DFT results

Q: What does r2SCAN give for the CuCdGaS3(010) surface in Cm?
A: The ionization energy is 5.36 eV.

Task: estimate the r²SCAN+rVV10 result for the C6H14N4(011) surface in P21/c.
Answer: ionization energy 4.99 eV

Q: What does r2SCAN give for the Ti2Sn3O10(010) surface in Cmm2?
A: The ionization energy is 7.80 eV.

Q: What does r2SCAN give for the marcasite iron disulphide(101) surface in Pnnm (nonmagnetic calculation)?
A: The ionization energy is 4.95 eV.

Task: estimate the r2SCAN result for the magnesium germanium phosphide(110) surface in I-42d.
Answer: ionization energy 5.67 eV

Task: estimate the r²SCAN+rVV10 result for the (001) surface of Bi2InSe4I in Cmcm.
Answer: ionization energy 6.63 eV

Task: estimate the r2SCAN result for the ScAl2F9(10-10) surface in P-3m1.
Answer: ionization energy 10.73 eV

Task: estimate the r2SCAN result for the ZrWO4(110) surface in P2/c.
Answer: ionization energy 5.01 eV

Q: What does r2SCAN give for the KMgP(001) surface in P4/nmm?
A: The ionization energy is 2.00 eV.

Q: What does r2SCAN give for the (10-14) surface of CaMgS2 in R-3m?
A: The ionization energy is 5.29 eV.

Q: What does r2SCAN give for the Cd2MnTe3(116) surface in I-4m2?
A: The ionization energy is 5.64 eV.

Q: What does r2SCAN give for the (11-20) surface of beta-Si3N4 in P63/m?
A: The ionization energy is 5.22 eV.

Task: estimate the r²SCAN+rVV10 result for the InGeSe3(0001) surface in P-31m.
Answer: ionization energy 6.19 eV

Task: estimate the r2SCAN result for the Sr3MnTiO7(010) surface in Cmcm.
Answer: ionization energy 3.86 eV

Task: estimate the r²SCAN+rVV10 result for the Sb2OSe2(100) surface in C2/m.
Answer: ionization energy 5.27 eV

Q: What does r2SCAN give for the (110) surface of LiCaSb in F-43m?
A: The ionization energy is 4.08 eV.

Task: estimate the r²SCAN+rVV10 result for the Cd2ZnSe3(010) surface in Cmc21.
Answer: ionization energy 5.95 eV

Task: estimate the r²SCAN+rVV10 result for the chalcopyrite CdSnSb2(110) surface.
Answer: ionization energy 4.80 eV

Task: estimate the r2SCAN result for the Cd2Ge2Sb3N(10-1) surface in C2.
Answer: ionization energy 4.43 eV

Task: estimate the r2SCAN result for the wurtzite-derived Zn3MoN4(010) surface.
Answer: ionization energy 5.54 eV

Q: What does r²SCAN+rVV10 give for the LaSiTe3(011) surface in P21/c?
A: The ionization energy is 5.11 eV.

Q: What does r²SCAN+rVV10 give for the CdGaSbS(010) surface in Pmn21?
A: The ionization energy is 4.64 eV.

Q: What does r²SCAN+rVV10 give for the ilmenite-type lithium metaarsenate(0001) surface?
A: The ionization energy is 6.71 eV.

Q: What does r2SCAN give for the NaBeP(0001) surface in P63/mmc?
A: The ionization energy is 1.69 eV.

Q: What does r2SCAN give for the Ca2Ti3O8(31-1) surface in C2/m?
A: The ionization energy is 6.91 eV.

Q: What does r2SCAN give for the Ni9O10(10-3) surface in P-1?
A: The ionization energy is 5.01 eV.

Q: What does r2SCAN give for the (001) surface of Ba3In2O6 in I4/mmm?
A: The ionization energy is 4.40 eV.

Task: estimate the r2SCAN result for the alpha-potassium aluminium hydride(210) surface.
Answer: ionization energy 6.85 eV

Task: estimate the r2SCAN result for the (21-31) surface of Sc3AlO6 in R-3.
Answer: ionization energy 6.06 eV

Task: estimate the r2SCAN result for the LuGaO3(11-20) surface in P63cm.
Answer: ionization energy 6.21 eV

Task: estimate the r2SCAN result for the (001) surface of LaCrO4 in P21/c.
Answer: ionization energy 5.09 eV

Q: What does r²SCAN+rVV10 give for the Na2OsO4(10-10) surface in P-62m?
A: The ionization energy is 5.14 eV.